First-principles data

According to G0W0@r²SCAN, HfCl4 [P2/c] has a minimum direct G0W0 band gap (r2SCAN starting point) of 6.71 eV and a smallest vertical gap minus band gap by single-shot GW on r2SCAN orbitals of 0.04 eV.
At the r2SCAN meta-GGA level, tetragonal Ti3TcZn2 [P4/mmm] (remark: the magnetic order is undecided) shows a largest local moment of 0.48 μB, a saturation magnetic polarisation J$_{s}$ of 0.00 T, a Fermi-level spin polarization magnitude of 0.00 % and an energy change from FM to the most stable non-FM ordering of -4 meV per magnetic atom.
At the r²SCANh level, In6WO12 [R-3] shows a computed bandgap energy of 3.6 eV.
According to r²SCAN+rVV10, CuMg2AlTe4 [I-42m] has a formation enthalpy of -0.7 eV/atom.
At the r2SCAN meta-GGA level, Lu$_{6}$N$_{5}$ [C2/m] shows a mean atomic volume of 15 Å³ per atom.
At the r²SCAN+rVV10 level, Cs$_{3}$SbI [C2/m] shows a mean atomic volume of 53 Å³ per atom.
At the r2SCAN meta-GGA level, Pd$_{13}$Ga$_{5}$ [C2/m] shows a formation enthalpy of -0.6 eV/atom.
According to DFT (PBEsol), Ti3O4 [I4/mmm] has a G of 129 GPa and a tensile modulus of 326 GPa.
According to r²SCAN+rVV10, against HSE06's band edges, interstitial O in PdSiSe3 [C2/m] has an acceptor level above the VBM of 1.49 eV and a deepest defect level measured from the nearest band edge of 0.34 eV.
According to r²SCAN+rVV10, CsNa$_{3}$Au [R$\bar{3}$m] has a theoretical density of 3.25 g/cc, a decomposition energy ΔE$_{d}$ (compound minus competing phases) of 56 meV per atom, a crystal binding energy relative to isolated atoms of 1.68 eV/atom and a density of states at the Fermi level of 0.51 per eV per atom.
At the derived from HSE06, and from the study of self-trapping (r²SCAN+rVV10, with the carrier's self-interaction removed), with any spin-orbit correction level, matteuccite (NaHSO$_{4}$·H$_{2}$O) shows a computed separation of the self-trapped hole level from the CBM (any SOC correction included in the gap) of 4.05 eV.
According to r2SCAN meta-GGA, the (100) surface of Ba8W7N24S [P1] (remark: may be polar) has an E$_{surf}$ of 0.6 J/m^2.